Computed values

Within binary-encounter-Bethe (BEB) theory on G0W0 levels//ωB97X-D3(BJ), gaseous AlF3 (name: aluminium trifluoride) (remark: not checked against measurements) is found to have an electron-impact ionization rate coefficient (Maxwellian electrons, kT = 2 eV) of 1.1e-17 m³/s, an electron-impact ionization rate coefficient (Maxwellian electrons, kT = 3 eV) of 2.2e-16 m³/s, an electron-impact ionization rate coefficient (Maxwellian electrons, kT = 5 eV) of 2.8e-15 m³/s and an electron-impact ionization rate coefficient (Maxwellian electrons, kT = 10 eV) of 2.3e-14 m³/s.
gaseous IF (name: iodine monofluoride) was studied in binary-encounter-Bethe (BEB) theory on G0W0 levels//ωB97X-D3(BJ) (remark: not checked against measurements), where its electron-impact ionization rate coefficient (Maxwellian electrons, kT = 2 eV) equals 1.7e-16 m³/s, its electron-impact ionization rate coefficient (Maxwellian electrons, kT = 3 eV) equals 1.4e-15 m³/s, its electron-impact ionization rate coefficient (Maxwellian electrons, kT = 5 eV) equals 8.8e-15 m³/s and its electron-impact ionization rate coefficient (Maxwellian electrons, kT = 10 eV) equals 4.3e-14 m³/s.